First-principles data

* amorphous In-Zn-O with In:Zn = 2:1, In atom (with a share of the trapped electrons; neighbours O at 2.14, 2.15 and 2.22 Å; nearest metal Zn at 2.69 Å; 3.23 Å from the defect) at an O vacancy holding one H (charge -1; as H on metal; the missing O was bonded to 2 In and 2 Zn; nearest metals Zn at 2.1 Å, Zn at 2.2 Å, In at 2.5 Å, In at 2.5 Å and In at 3.2 Å): HSE06 ΔSCF on r2SCAN geometries (remark: not checked against measurements; a learned potential made the glass; the structure isn't a minimum in HSE06; it may ionize in a larger cell; metals trap two of the electrons, and in HSE06 such forms are almost never as stable as charge +1; includes a lasting rearrangement of the glass; without the cell's charged background, about 0.2 eV higher per unit of positive charge) In 3d core-level shift (CLS) from the mean In binding energy in the pristine film -0.25 eV
* amorphous In2O3, In atom (neighbours O at 2.10, 2.11, 2.12 and 2.16 Å; H at 1.99 Å; nearest metal In at 3.09 Å; 1.99 Å from the defect) at an O vacancy holding two H (charge 0; as two H on metals; the missing O was bonded to 4 In; nearest metals In at 2.0 Å, In at 2.2 Å, In at 2.3 Å, In at 2.4 Å and In at 3.3 Å): r2SCAN ΔSCF (remark: not checked against measurements; a learned potential made the glass) In 3d core-level shift (CLS) from the mean In binding energy in the pristine film 0.31 eV
* a-In–Ga–Zn–O with cation ratio In:Ga:Zn = 10:1:1, In atom (neighbours O at 2.03, 2.08, 2.10 and 2.12 Å; nearest metal In at 3.22 Å; 2.25 Å from the defect) at an O vacancy (charge +2; the missing O was bonded to 4 In; nearest metals In at 2.2 Å, In at 2.4 Å, In at 2.7 Å, In at 2.8 Å and In at 3.5 Å): LAK ΔSCF on r2SCAN geometries (remark: not checked against measurements; a learned potential made the glass; without the cell's charged background, about 0.2 eV higher per unit of positive charge) In 3d core-level shift (CLS) from the mean In binding energy in the pristine film 0.67 eV